Simulation summary

DFT (LDA) predicts that Mg7Ga [Fm-3m] has a lowest optical phonon at the zone centre (negative if imaginary) of 94.12 cm⁻¹. PET-MAD-S 1.6 (machine-learned potential) gives Ti2HfVGe2 [P-4m2] a lowest optical phonon at the zone centre (negative if imaginary) of 108.3 cm⁻¹.